[RPBE on r2SCAN+rVV10 geometries] Rh on free-standing 1L h-BN with an H-passivated single-ring hexavacancy, one H on each of its 6 edge atoms (remark: not checked against measurements; a trap on the path costs more to leave; leaving the opening costs more): barrier to pass through the sheet from where it lands = 0.26 eV
[HSE06+rVV10 on r2SCAN+rVV10 geometries] lone Ti adatom on a suspended 1T-PtSe2 sheet, one layer thick, with a single Pt vacancy (remark: not checked against measurements; may not be converged; the atom pulls one of the sheet's from its place; from below, a trap on the path costs more to leave): barrier to pass through the sheet from where it lands (from above) = 5.54 eV, barrier to pass through the sheet from where it lands (from below) = 0.28 eV
[r2SCAN+rVV10] one Fe atom on free-standing pristine monolayer 1H-MoTe2 (remark: not checked against measurements; a trap on the path costs more to leave; assumes that the spin changes freely): barrier to pass through the sheet from where it lands = 0.76 eV
[RPBE on r2SCAN+rVV10 geometries] one Na atom on free-standing pristine monolayer 1H-MoS2 (remark: not checked against measurements): barrier to pass through the sheet from where it lands = 8.15 eV
[HSE06+rVV10 on r2SCAN+rVV10 geometries] Ir (single atom) / free-standing pristine 1L 1H-WS2 (remark: not checked against measurements): barrier to pass through the sheet from where it lands = 3.54 eV
[HSE06+rVV10 on r2SCAN+rVV10 geometries] single Pt atom on freestanding monolayer 1H-MoS2 with one Mo and three adjacent S atoms removed from the upper face (remark: not checked against measurements; a trap on the path costs more to leave; from below, a trap on the path costs more to leave; leaving the opening costs more; this method shows no barrier at that structure): barrier to pass through the sheet from where it lands (from above) = -0.02 eV
[r2SCAN+rVV10] Cu adatom on suspended graphene containing a divacancy (DV) (remark: not checked against measurements; the atom falls into the opening, which then holds it; leaving the opening costs more): barrier to pass through the sheet from where it lands = 0.00 eV
[HSE06+rVV10 on r2SCAN+rVV10 geometries] lone tin atom on a free-standing one-layer 1H-MoTe2 membrane with one vacant Te column (two Te atoms missing) (remark: not checked against measurements; leaving the opening costs more): barrier to pass through the sheet from where it lands = 0.41 eV
[r2SCAN+rVV10] Ti on free-standing 1L h-BN with a V_B under +4% biaxial strain (tensile) (remark: not checked against measurements; leaving the opening costs more): barrier to pass through the sheet from where it lands = 0.59 eV
[HSE06+rVV10 on r2SCAN+rVV10 geometries] single Hf atom on freestanding monolayer 1H-WS2 with an O_S substitutional defect in the upper face (remark: not checked against measurements): barrier to pass through the sheet from where it lands (from above) = 3.29 eV, barrier to pass through the sheet from where it lands (from below) = 1.67 eV
[rev-vdW-DF2 on r2SCAN+rVV10 geometries] Ti (single atom) / free-standing pristine 1L 1H-WSe2 (remark: not checked against measurements; a trap on the path costs more to leave; the highest hop lies on one face, not in the crossing; assumes that the spin changes freely): barrier to pass through the sheet from where it lands = 0.41 eV
[HSE06+rVV10 on r2SCAN+rVV10 geometries] one W atom on free-standing pristine monolayer 1H-WSe2, at 6% biaxial tension (remark: not checked against measurements; a trap on the path costs more to leave): barrier to pass through the sheet from where it lands = 1.34 eV
[HSE06+rVV10 on r2SCAN+rVV10 geometries] one Mo atom on free-standing pristine monolayer h-BN, at 6% biaxial tension (remark: not checked against measurements; assumes that the spin changes freely): barrier to pass through the sheet from where it lands = 3.46 eV
[RPBE on r2SCAN+rVV10 geometries] single Zr atom on unsupported 1H-phase MoS2 monolayer with a pore left by removing one Mo and its full shell of six S (remark: not checked against measurements; the saddle is unconfirmed; may not be converged; the empty opening is metastable; leaving the opening costs more): barrier to pass through the sheet from where it lands = 0.41 eV
[r2SCAN+rVV10] one Cu atom on free-standing monolayer 1H-WSe2 with one Se vacancy in the upper face (remark: not checked against measurements; the path crosses beside the opening): barrier to pass through the sheet from where it lands (from above) = 3.59 eV, barrier to pass through the sheet from where it lands (from below) = 1.94 eV
[RPBE on r2SCAN+rVV10 geometries] one Cr adatom on free-standing monolayer h-BN with a four-atom hole (one N and its three neighbours) whose 6 rim atoms each carry one H (remark: not checked against measurements): barrier to pass through the sheet from where it lands = 1.17 eV
[r2SCAN+rVV10] lone gold atom on a free-standing one-layer 1H-MoS2 membrane with one vacant S column (two S atoms missing) (remark: not checked against measurements): barrier to pass through the sheet from where it lands = 3.35 eV
[HSE06+rVV10 on r2SCAN+rVV10 geometries] isolated Ta atom on a suspended pristine 1T-TiS2 monolayer (remark: not checked against measurements; a trap on the path costs more to leave): barrier to pass through the sheet from where it lands = 0.47 eV
[HSE06+rVV10 on r2SCAN+rVV10 geometries] Sb (single atom) / free-standing pristine 1L 1H-MoS2 (remark: not checked against measurements): barrier to pass through the sheet from where it lands = 5.39 eV
[RPBE on r2SCAN+rVV10 geometries] one Rh atom on free-standing monolayer 1H-MoS2 with one S vacancy in the top face, under 2% biaxial tensile strain (remark: not checked against measurements): barrier to pass through the sheet from where it lands (from above) = 3.79 eV, barrier to pass through the sheet from where it lands (from below) = 2.27 eV
[r2SCAN+rVV10] single nickel atom on free-standing graphene with a V2(555-777) defect (remark: not checked against measurements): barrier to pass through the sheet from where it lands = 2.10 eV
[RPBE on r2SCAN+rVV10 geometries] single Na atom on a freestanding h-BN sheet, one layer thick, with one N atom removed (remark: not checked against measurements): barrier to pass through the sheet from where it lands (from above) = 4.81 eV, barrier to pass through the sheet from where it lands (from below) = 4.82 eV
[rev-vdW-DF2 on r2SCAN+rVV10 geometries] Ti adatom on suspended graphene containing a divacancy (DV) (remark: not checked against measurements; leaving the opening costs more): barrier to pass through the sheet from where it lands = 1.31 eV
[r2SCAN+rVV10] one Cr atom on suspended graphene with a V2 defect whose 4 dangling-bond atoms are exchanged alternately for N and O (remark: not checked against measurements; the atom falls into the opening, which then holds it; leaving the opening costs more): barrier to pass through the sheet from where it lands = 0.00 eV